{"compound": "monoclinic ScAlN2", "space_group": "C2/m, no. 12", "system": "(010) slab, 4.5 Å slab", "method": "PBEsol", "theoretical electronic band gap [eV]": 0.4}
{"compound": "monoclinic Sc2InAlN4", "space_group": "C2/m, no. 12", "system": "(010) slab, 4.8 Å slab", "method": "PBE", "average distance from each atom to its closest neighbor [angstrom]": 2.030, "slab thickness d between the centres of the outermost atoms [angstrom]": 3.192, "minimum interatomic distance [angstrom]": 1.870}
{"compound": "orthorhombic InGa3Sb3As", "space_group": "Amm2, no. 38", "system": "neutral interstitial Cu, supercell size: 32 atoms, reference: pure elements", "method": "MACE-MPA-0 (machine-learned potential)", "formation enthalpy [eV]": 1.0}
{"compound": "trigonal CdZnTe2", "space_group": "P3m1, no. 156", "system": "(11-20) slab, 8.8 Å slab", "method": "PBE0@PBE", "theoretical electronic band gap [eV]": 3.2}
{"compound": "trigonal TiSSe", "space_group": "P3m1, no. 156", "method": "PBE+D3(BJ)", "atomic volume [Å3/atom]": 19}
{"compound": "ZnSe", "system": "(110) slab, 15.9 Å slab", "method": "r2SCAN+D3(BJ)", "remark": "doubtful: it includes the strain energy of another functional's geometry", "surface energy γ [J m⁻²]": 0.6, "experiment": "surface energy = 0.6 J/m² ((110) face, fracture energy, fracture experiments)"}
{"compound": "orthorhombic Ag10NiPdSn4", "space_group": "Fmm2, no. 42", "method": "LDA", "remark": "doubtful: it includes the strain energy of another functional's geometry", "excess enthalpy over a mechanical mixture of Pmm2 Ag5NiSn2 and Pmm2 Ag5PdSn2 [meV/atom]": 0.055}
{"compound": "orthorhombic Ta2F", "space_group": "Fmmm, no. 69", "system": "Se on the F site, substitution level 1/12", "method": "SevenNet-0 (machine-learned potential)", "remark": "doubtful: it relaxed to a cell whose proportions differ from the given one's by over 8%", "ΔE_sub [eV]": 3.0}
{"compound": "CoNiAl2", "space_group": "P21", "system": "(100) surface, 13.8 Å film", "method": "MACE-MPA-0 (machine-learned potential)", "surface energy γ [J m⁻²]": 1.9}
{"compound": "Hf2TiCN2", "space_group": "P3m1", "method": "PBE", "average DOS within approximately ±0.4 eV of the Fermi level [states/eV per atom]": 0.309}
{"compound": "tetragonal CoSn2", "space_group": "I4/mcm, no. 140", "system": "Bi on the Sn site, substitution level 1/16", "method": "PBE", "remark": "doubtful: it includes the strain energy of another functional's geometry", "ΔE_sub [eV]": 0.7}
{"compound": "3R-GaSe", "system": "nanosheet, thickness of 3 layers", "method": "r²SCAN", "remark": "doubtful", "electron affinity (EA) [eV]": 3.9, "experiment": "GaSe (phase not stated): electron affinity = 3.35 eV"}
{"compound": "orthorhombic AgTaS3", "space_group": "Cmcm, no. 63", "system": "P on the S site (4-fold site), 16.7% P-doped", "method": "r²SCAN", "remark": "doubtful", "average DOS within approximately ±0.4 eV of the Fermi level [states/eV per atom]": 0.243}
{"compound": "rhombohedral Hf2Ti2C3N", "space_group": "R-3m, no. 166", "system": "Nb on the Ti site, substitution level 1/8", "method": "PBE", "average DOS within approximately ±0.4 eV of the Fermi level [states/eV per atom]": 0.185}
{"compound": "InGa2As2Sb", "space_group": "Cm", "system": "neutral Ga vacancy, under -1% of biaxial strain in the (001) plane (on the ordered crystal's own axes), 30-atom cell", "method": "PBEsol", "theoretical ε(lowest unoccupied) − ε(highest occupied) [eV]": 0.000}
{"compound": "CsInI2", "space_group": "P-3m1", "system": "(10-10) surface, 13.4 Å film", "method": "r²SCAN", "E_vac − E_VBM [eV]": 5.3}